clean MgO(100) surface, surface O atom (bonded to H and 5 Mg; donating an H bond to Br; 0.1 Å above the adsorbate-free surface's top heavy atom) beside reacted HBr (split into Br (on Mg) and H (on O)), 0.71 nm⁻² coverage; PBEsol ΔSCF on r²SCAN+rVV10 geometries (remark: its lab check passed, but had no case like this; other products may be lower); binding energy Eb of the oxygen 1s level with respect to the vacuum level of the surface without adsorbates (calibrated to one measured line) 536.01 eV; O 1s core-level shift with respect to the substrate line 1.97 eV
MoO2I2(a) → MoO2I(a) + I(a) on the Mo(110) surface with a preadsorbed oxygen density of 10.7 atoms/nm², in-plane cell area 1.12 nm²; RPBE//rev-vdW-DF2 (remark: the layer rearranges into a higher form than its reference, and a lower one may exist; it may split as it lands; the layer has a lower arrangement that the search missed; the barrier may be far too high, as the path may not begin at the reactant's lowest pose; no saddle was found on the path); energy barrier of the proposed pathway from the adsorbed reactant 0.40 eV
NaGe6As6 [C2/m], r2SCAN structure, axes b < c < a; r²SCAN+SOC + Boltzmann transport with a constant mean free path (remark: the same calculation in r2SCAN missed its lab check; so anisotropic that a polycrystal's value can lie far from the mean); Hall carrier density at 295 K from the absolute value of the average Hall coefficient 0.585 ×10²² cm⁻³; Hall mobility μH at 295 K per nanometer of mean free path 2.86 cm2/V·s
isolated He⁰–V⁰ atom pair, ΔE = E_pair − ΣE_atom, lowest electronic state identified; scalar-relativistic MP2 (remark: not checked against measurements); interaction energy at a separation of 2.2 Å 0.175 eV; interaction energy at a separation of 2.4 Å 0.134 eV
InGaZnO4 (amorphous), Ga atom (bonded to 5 O; 3.93 Å from the defect) at an O vacancy (charge 0; the missing O was bonded to 2 In and 1 Zn; nearest metals Zn at 1.7 Å, In at 1.8 Å, In at 2.2 Å, Zn at 2.7 Å and Zn at 3.1 Å); HSE06 on r²SCAN geometries (remark: such values missed their lab check; a learned potential made the glass); ⁷¹Ga quadrupole coupling constant (C_Q) -16.5 MHz
wurtzite ZnO with Be on 8.33% of the cation sites, stress-free, one quasi-random Zn44Be4O48 cell; LDA (remark: not checked against measurements); vL along c at constant D 6.77 km/s
AlAs [F-43m], Se on As's site at the antiphase boundary on (110), after sliding sideways from the ideal structure, charge +1; PBEsol on r²SCAN geometries (remark: not checked against measurements); segregation energy at the site closest to the fault plane (negative = bound) 0.396 eV; E_seg at the most stable site near the fault, negative for binding -0.059 eV
clean (110) surface of tungsten, reaction [C3H8N]* + Hf(NMe2)4 → NMe2* + [C3H8N]Hf(NMe2)3* (Hf(NMe2)4 = tetrakis(dimethylamido)hafnium) at a full inhibitor layer of trimethylamine (bound by NMe3 → C3H8N* + ½ H2; 3.4 per nm²), A = 1.48 nm² per cell; r²SCAN+rVV10 (remark: not checked against measurements; a structure isn't fully relaxed; from a constrained structure, not a true saddle); transition-state energy relative to the separated reactants 1.85 eV; activation barrier from the adsorbed state 2.60 eV
a-In–Ga–Zn–O with cation ratio In:Ga:Zn = 4:2:3, O atom (bonded to 1 In, 1 Ga and 2 Zn; 3.14 Å from the defect) at an O vacancy (charge 0; the missing O was bonded to 2 In and 2 Ga; nearest metals Ga at 1.5 Å, Ga at 1.9 Å, In at 2.4 Å, In at 2.5 Å and Zn at 3.5 Å); LAK on r²SCAN geometries (remark: such values missed their lab check; a learned potential made the glass; it may ionize in a larger cell); C_Q(¹⁷O) 3.81 MHz
COOH(ads) on TaSi2(10-12) with Si termination; optB88-vdW//rev-vdW-DF2 (remark: the same calculation in rev-vdW-DF2 missed its lab check); ΔE_form with H2O, CH4 and H2 gases as the energy reference 1.04 eV
monoclinic ZrO2, chromium atom occupying a zirconium lattice site (Cr_Zr), total magnetization (μB): 2 for q = 0, 3 for q = -1; HISS (remark: such values missed their lab check); vertical emission energy for radiative capture of an electron by the defect in charge state 0 3.03 eV; vertical excitation energy from the defect level to the CBM, initial charge state -1 5.66 eV
atomic F adsorbed on Cu(100), with half a layer of Cl in fourfold hollows (c(2×2)), adsorbate density 0.99 nm^-2; r²SCAN+rVV10; adsorbate net charge from Bader analysis -0.73 e; change in surface work function due to the adsorbate 0.25 eV; absolute value of the Hirshfeld magnetic moment on the adsorbate 0.00 μ_B
scission of surface-bound CHCC into surface-bound CH and C2 on Ru(10-15); RPBE//rev-vdW-DF2; energy barrier for the surface reaction from the adsorbed initial state 1.18 eV
SiH3 on am-SiO2 with a surface OH concentration of 4.1×10¹⁴ cm⁻², molecular adsorption, coverage 0.69 nm⁻²; ωB97M-V//r²SCAN+rVV10 (remark: the same calculation in r2SCAN+rVV10 missed its lab check; one small patch, and a learned potential made the glass; the surface is metastable, as it has a lower form); adsorption energy (negative if bound) -0.29 eV
short-circuited WN(0001)/Hf0.5Zr0.5O2(111)/WN(0001) capacitor with a polar Pca2_1 film and W-terminated electrodes, monodomain ordered-alloy ferroelectric 6 cation layers thick, NiAs-type WN constrained to its in-plane lattice, abrupt interfaces, polarization with respect to Fm-3m fluorite; LDA on r²SCAN+rVV10 geometries (remark: the same calculation in HSE06 missed its lab check); EC − EF at the interface that the polarisation points away from 1.09 eV; φBn at the interface where P points from the film into the electrode 1.66 eV; EF − EV at the interface that the polarisation points away from 2.86 eV; Schottky barrier for holes ΦBp (P toward the contact) 2.29 eV
gas-phase reaction [Sn(NH2)2]2 → 2 Sn(NH2)2; ωB97M-V//PBE0-D3(BJ) (remark: not checked against measurements); reaction enthalpy for dissociation at 298 K 137.4 kJ mol⁻¹; reaction Gibbs energy, ΔrG, at T = 298 K and p = 1 bar 79 kJ mol⁻¹; reaction Gibbs energy, ΔrG, at T = 500 K and p = 1 bar 38 kJ mol⁻¹; reaction Gibbs energy, ΔrG, at T = 700 K and p = 1 bar -2 kJ mol⁻¹
amorphous Si3N4 with 4.3 F and 4.3 NH per nm², etch step (*N)2SiF2 + H2O(g) → (*N)SiF2(OH) + *NH (H2O breaking the Si-N back bond; once the site has reacted with 1 HF), Si site with initial d(Si–F) = 1.58, 1.58 Å and d(Si–N) = 1.73, 1.74 Å, 1.16 nm² supercell; r²SCAN+rVV10 (remark: not checked against measurements; its edge-sharing tetrahedra may be unusually reactive; one patch of a glass that a learned potential made; one site of one small amorphous model; the surface is metastable, as it has a lower form); ΔE_rxn (separated reactants → product) -0.76 eV
single Si impurity on a subsurface Ni site 2.0 Å deep in ferromagnetic Ni(111); BEEF-vdW on rescaled rev-vdW-DF2 geometries (remark: the same calculation in rev-vdW-DF2 missed its lab check on pure metals); Si_Ni defect formation energy (μ_Si from solid Si, μ_Ni from ferromagnetic bulk Ni) -1.52 eV; energy of segregation from the corresponding site 4.0 Å deep to this site (negative if favorable) -0.05 eV
decomposition PF3* → PF2* + F* over Ni-terminated δ-Ni2Si(100), indexed with b < a < c; r²SCAN+rVV10//rev-vdW-DF2 (remark: the same calculation in rev-vdW-DF2 missed its lab check); energy barrier for the surface reaction from the adsorbed initial state 1.28 eV; Ea,app (from the gas-phase reactant) -0.70 eV
silicon-rich hydrogenated amorphous silicon nitride (SiN:H) with 13% H (modelled as Si52N56H16), reaction Si-H + HF → Si-F + H2 of one molecule with one Si-H bond, at one 1.48 Å bond picked as typical, with the attacked Si bonded to 1 H and 3 N, and the leaving H to 1 Si; PBE0-D3(BJ) on r²SCAN+rVV10 geometries (remark: the glass is a bond-switching model); calculated gamma-point energy gap of the simulation cell before exposure to the molecule 4.08 eV; calculated Γ–Γ gap of the periodic cell at the reactant-complex geometry 4.08 eV; calculated electronic gap of the cell at k = 0 in the transition state (TS) 4.07 eV; calculated product-state energy gap of the cell at the Gamma point 4.08 eV
TS2 (Al–O bond cleavage, Al2O3 model cluster Al(OH)F(H2O)-OAl(OH)2(H2O), aqueous HF + H3O⁺ etchant), 3 further explicit waters, etchant at 1 mol/L, its parts already together, a path on which the metal first binds the new group; at this point: Al-O breaks; B3LYP-D4/C-PCM; interatomic distance r(Al-O) for the bond to the departing group 2.793 Å; magnitude of the unstable-mode frequency 98 cm⁻¹
Ge-Sn oxidation reaction of GeF3-SnH3 (a molecular model of GeSn) with aqueous peroxyacetic acid, reactants plus 3 explicit H2O, etchant conc. 1 M, multistep oxidative route; ωB97M-V/SMD//B3LYP-D4 (remark: this method missed its lab check; no saddle was found, so a constrained structure stands in for it); electronic energy of the first saddle point (Sn–O bond formation) measured from the separated reactants -8.5 kJ mol⁻¹
baddeleyite-type HfO2, calcium atom occupying a hafnium lattice site (Ca_Hf), chemical potentials referenced to the elemental phases; HSE06 (remark: a hybrid suits this metal reservoir poorly; not checked against measurements); energy of defect formation with the Fermi level at the gap centre 3.71 eV; equilibrium charge state for a mid-gap Fermi level -2 e; E_form at the VBM (q = +2) 6.15 eV; E_form at the VBM (q = +1) 6.21 eV; E_form at the VBM (q = 0) 6.98 eV; E_form at the VBM (q = -2) 9.39 eV
CH2NC(CH3)NC* dissociation to CHNC(CH3)NC* + H* at the (111) surface of iridium; rev-vdW-DF2; C-H separation at the saddle point for the dissociating bond 1.45 Å; transition-state imaginary-mode wavenumber with immobile slab atoms, sign dropped 665 cm⁻¹; net atomic Bader charges summed over the adsorbate in the transition state -0.55 e; ZPE(TS) − ZPE(reactant state) -0.14 eV